compound, symmetry, method, result
TiRhIn5, "P4/mmm, No. 123", r2SCAN, 5p-projected electron count per In site in the occupied bands 2.1; centre of gravity of the occupied In 5p states with respect to the Fermi energy -3.81 eV
Co2Ni3, "Fdd2, No. 43", r2SCAN, 3d-projected electron count per Co site in the occupied bands 7.7; centre of gravity of the occupied Co 3d states with respect to the Fermi energy -3.06 eV; 3d-projected electron count per Ni site in the occupied bands 8.8; centre of gravity of the occupied Ni 3d states with respect to the Fermi energy -2.46 eV
PbHfSi2O7, "C2, No. 5", r2SCAN, 3p-projected electron count per Si site in the occupied bands 0.9; VBM-referenced center of mass of the occupied Si 3p partial DOS -4.91 eV; 2p-projected electron count per O site in the occupied bands 5.1; VBM-referenced center of mass of the occupied O 2p partial DOS -3.21 eV
Y2CuIn8, "P4/mmm, No. 123", r2SCAN, 4d-projected electron count per Y site in the occupied bands 2.4; centre of gravity of the occupied Y 4d states with respect to the Fermi energy -2.36 eV; 3d-projected electron count per Cu site in the occupied bands 9.7; centre of gravity of the occupied Cu 3d states with respect to the Fermi energy -3.66 eV; 5s-projected electron count per In site in the occupied bands 1.1; centre of gravity of the occupied In 5s states with respect to the Fermi energy -5.66 eV
Sr7O(BO3)4, C2/c, r2SCAN, 2p-projected electron count per B site in the occupied bands 1.0; VBM-referenced center of mass of the occupied B 2p partial DOS -3.98 eV; 2p-projected electron count per O site in the occupied bands 5.1; VBM-referenced center of mass of the occupied O 2p partial DOS -2.10 eV
Tl3CaNi2F9, "P-3m1, No. 164", r2SCAN+U, 6s-projected electron count per Tl site in the occupied bands 1.9; VBM-referenced center of mass of the occupied Tl 6s partial DOS -2.02 eV; 6p-projected electron count per Tl site in the occupied bands 0.5; VBM-referenced center of mass of the occupied Tl 6p partial DOS -3.23 eV; 3d-projected electron count per Ni site in the occupied bands 8.1; VBM-referenced center of mass of the occupied Ni 3d partial DOS -2.05 eV
MnGaF5, "Immm, No. 71", r2SCAN+U, 3d-projected electron count per Mn site in the occupied bands 5.1; VBM-referenced center of mass of the occupied Mn 3d partial DOS -1.85 eV; 4s-projected electron count per Ga site in the occupied bands 0.4; VBM-referenced center of mass of the occupied Ga 4s partial DOS -7.90 eV; 4p-projected electron count per Ga site in the occupied bands 0.5; VBM-referenced center of mass of the occupied Ga 4p partial DOS -5.60 eV
CsK2Au3P2, "R-3m, No. 166", r2SCAN+rVV10, 3p-projected electron count per P site in the occupied bands 4.3; VBM-referenced center of mass of the occupied P 3p partial DOS -2.12 eV
BaAgInSn2, "I4mm, No. 107", r2SCAN, 5p-projected electron count per In site in the occupied bands 2.3; centre of gravity of the occupied In 5p states with respect to the Fermi energy -2.91 eV; 5s-projected electron count per Sn site in the occupied bands 1.6; centre of gravity of the occupied Sn 5s states with respect to the Fermi energy -7.03 eV; 5p-projected electron count per Sn site in the occupied bands 2.9; centre of gravity of the occupied Sn 5p states with respect to the Fermi energy -2.61 eV
Rb2SrU2S7, "I4/mmm, No. 139", r2SCAN+rVV10, 4p-projected electron count per Rb site in the occupied bands 6.0; VBM-referenced center of mass of the occupied Rb 4p partial DOS -10.19 eV; 6d-projected electron count per U site in the occupied bands 2.8; 5f-projected electron count per U site in the occupied bands 2.9; VBM-referenced center of mass of the occupied U 5f partial DOS -0.97 eV; 3p-projected electron count per S site in the occupied bands 4.6
Cd(HSO4)2, P21/c, r2SCAN+rVV10, 2p-projected electron count per O site in the occupied bands 4.9; VBM-referenced center of mass of the occupied O 2p partial DOS -3.00 eV
Sr4SiAs4, P-43n, r2SCAN+rVV10, 3p-projected electron count per Si site in the occupied bands 2.6; 4s-projected electron count per As site in the occupied bands 1.7; VBM-referenced center of mass of the occupied As 4s partial DOS -9.65 eV; 4p-projected electron count per As site in the occupied bands 4.6; VBM-referenced center of mass of the occupied As 4p partial DOS -1.44 eV
Ti3ON, "R3c, No. 161", r2SCAN, 3d-projected electron count per Ti site in the occupied bands 2.7; centre of gravity of the occupied Ti 3d states with respect to the Fermi energy -2.41 eV; 2p-projected electron count per O site in the occupied bands 4.9; centre of gravity of the occupied O 2p states with respect to the Fermi energy -7.64 eV; 2p-projected electron count per N site in the occupied bands 4.2; centre of gravity of the occupied N 2p states with respect to the Fermi energy -5.31 eV
RbFe(HPO3)2, "P63mc, No. 186", r2SCAN+U, 4p-projected electron count per Rb site in the occupied bands 6.0; VBM-referenced center of mass of the occupied Rb 4p partial DOS -8.53 eV; 3d-projected electron count per Fe site in the occupied bands 5.6; VBM-referenced center of mass of the occupied Fe 3d partial DOS -5.92 eV; 1s-projected electron count per H site in the occupied bands 1.1; VBM-referenced center of mass of the occupied H 1s partial DOS -3.96 eV
Zr10MoBi5, "I422, No. 97", r2SCAN, 6p-projected electron count per Bi site in the occupied bands 3.6; centre of gravity of the occupied Bi 6p states with respect to the Fermi energy -3.60 eV
Ti2Zn2C, "R-3m, No. 166", r2SCAN, 3d-projected electron count per Ti site in the occupied bands 2.9; centre of gravity of the occupied Ti 3d states with respect to the Fermi energy -2.35 eV; 3d-projected electron count per Zn site in the occupied bands 10; centre of gravity of the occupied Zn 3d states with respect to the Fermi energy -7.52 eV; 2p-projected electron count per C site in the occupied bands 3.3; centre of gravity of the occupied C 2p states with respect to the Fermi energy -3.69 eV
Ba2InBiP, "P21/m, No. 11", r2SCAN+rVV10, 5p-projected electron count per Ba site in the occupied bands 6.0; centre of gravity of the occupied Ba 5p states with respect to the Fermi energy -13.96 eV; 5s-projected electron count per In site in the occupied bands 1.3; centre of gravity of the occupied In 5s states with respect to the Fermi energy -6.02 eV; 5p-projected electron count per In site in the occupied bands 2.3; 6s-projected electron count per Bi site in the occupied bands 1.7
SrHfV2O8, "C2/m, No. 12", r2SCAN, 5d-projected electron count per Hf site in the occupied bands 1.6; VBM-referenced center of mass of the occupied Hf 5d partial DOS -3.10 eV; 3d-projected electron count per V site in the occupied bands 2.9; VBM-referenced center of mass of the occupied V 3d partial DOS -2.93 eV; 2p-projected electron count per O site in the occupied bands 4.9; VBM-referenced center of mass of the occupied O 2p partial DOS -1.91 eV
Ni2PdSn4, "R-3m, No. 166", r2SCAN, 3d-projected electron count per Ni site in the occupied bands 8.9; centre of gravity of the occupied Ni 3d states with respect to the Fermi energy -2.07 eV; 4d-projected electron count per Pd site in the occupied bands 9.3; centre of gravity of the occupied Pd 4d states with respect to the Fermi energy -3.47 eV; 5s-projected electron count per Sn site in the occupied bands 1.5; centre of gravity of the occupied Sn 5s states with respect to the Fermi energy -7.52 eV
BiMnO(PO4), P-1, r2SCAN+U, 6s-projected electron count per Bi site in the occupied bands 1.7; VBM-referenced center of mass of the occupied Bi 6s partial DOS -8.99 eV; 6p-projected electron count per Bi site in the occupied bands 1.4; VBM-referenced center of mass of the occupied Bi 6p partial DOS -4.54 eV; 3d-projected electron count per Mn site in the occupied bands 5.2; VBM-referenced center of mass of the occupied Mn 3d partial DOS -2.05 eV
KAu(IO3)4, "P1, No. 1", r2SCAN, 3p-projected electron count per K site in the occupied bands 6.0; VBM-referenced center of mass of the occupied K 3p partial DOS -10.49 eV; 5d-projected electron count per Au site in the occupied bands 8.8; VBM-referenced center of mass of the occupied Au 5d partial DOS -3.39 eV; 5p-projected electron count per I site in the occupied bands 2.3; VBM-referenced center of mass of the occupied I 5p partial DOS -4.83 eV
NiMn2Cl6, C2/m, r2SCAN+U+rVV10, 3d-projected electron count per Ni site in the occupied bands 8.3; VBM-referenced center of mass of the occupied Ni 3d partial DOS -3.59 eV; 3d-projected electron count per Mn site in the occupied bands 5.2; VBM-referenced center of mass of the occupied Mn 3d partial DOS -2.75 eV; 3p-projected electron count per Cl site in the occupied bands 5.6; VBM-referenced center of mass of the occupied Cl 3p partial DOS -2.64 eV
Zr2NiSi, "Amm2, No. 38", r2SCAN, 4d-projected electron count per Zr site in the occupied bands 3.1; centre of gravity of the occupied Zr 4d states with respect to the Fermi energy -1.96 eV; 3d-projected electron count per Ni site in the occupied bands 8.8; centre of gravity of the occupied Ni 3d states with respect to the Fermi energy -2.30 eV; 3p-projected electron count per Si site in the occupied bands 3.2; centre of gravity of the occupied Si 3p states with respect to the Fermi energy -3.00 eV
C10H11BrO3, "Cc, No. 9", r2SCAN+rVV10, 4p-projected electron count per Br site in the occupied bands 5.1; VBM-referenced center of mass of the occupied Br 4p partial DOS -2.64 eV